DFT results

magnesium manganese oxide MgMnO2 in P2_1/m, monoclinic, shear strain of +1.5% between the [100] and [010] directions; r2SCAN; net spin moment 0.0 μB/atom
barium calcium osmium oxide Ba2CaOsO6 in I4/m, tetragonal; PBEsol (remark: not the ground state); net spin moment 0.2 μB/atom
GdAu2Pb in Fm-3m; PBEsol; crystallographic density Dx 14.27 g/cc; mean nearest-neighbour distance 3.060 angstrom; unit-cell parameter a 7.067 angstrom; ⟨d⟩ from the Pb site to its 8 NNs 3.060 angstrom
intermetallic Al4MnCu in P4/mmm, tetragonal; LDA; electronic DOS in a window of about ±0.2 eV centered on the Fermi energy 0.272 states/eV per atom
intermetallic IrCo5Ni in Cmmm, orthorhombic; r2SCAN (remark: doubtful); relative energy vs. I4mm ordering -24.82 meV per atom
Ba3As2Si2 in Immm, orthorhombic; r2SCAN; computed band gap 0.0 eV
intermetallic LuFe2 in Fd-3m, cubic; r2SCAN+rVV10; net spin moment 1.2 μB/atom [experiment: saturation moment per atom = 0.967 μB]
intermetallic Pd5AuBi4 in Immm, orthorhombic, pressure: 6 GPa; BEEF-vdW; V/N 21 Å³/atom
lead calcium sulfide PbCa3S4 in Cmmm, orthorhombic; PBEsol; computed direct gap Eg,dir 2.469 eV
ordered Sr0.25Ca0.75Po in Pm-3m, cubic, (110) biaxial strain, ε = +0.5%; HSEsol; computed band gap 2.1 eV
W5Cu in P4/mmm; BLYP; electronic DOS in a window of about ±0.2 eV centered on the Fermi energy 0.658 states/eV per atom
intermetallic Ta4Au in Fmmm, orthorhombic, biaxially strained by +1.6% in the (001) plane, cell otherwise fixed; r2SCAN; computed band gap 0.0 eV
Si4H8N2S2 in C2/c, monoclinic, (100) biaxial strain, ε = -3%; rVV10; harmonic average of the effective mass of holes over crystal directions 4.164 m_0; strain-induced change in total energy 1.740 meV per atom; mean in-plane stress σ∥ (positive = tensile) -0.707 GPa
HfZr2N in Cmmm; HSE06; electronic DOS in a window of about ±0.2 eV centered on the Fermi energy 0.366 states/eV per atom; average vF 5.494 10⁵ m/s
intermetallic Ag3Hg in Pm-3m, cubic; PBEsol; unit-cell parameter a 4.132 angstrom; crystallographic density Dx 12.34 g/cc; mean nearest-neighbour distance 2.922 angstrom [experiment: Ag3Hg (luanheite, hexagonal): density = 12.5 g/cm³]
zirconium iron silicide Zr2FeSi2 in C2/m, monoclinic, uniaxial [001] strain of -1%; PET-OMat-S (machine-learned potential); strain-induced change in total energy 1.054 meV per atom; uniaxial tensile stress (negative in compression) -2.142 GPa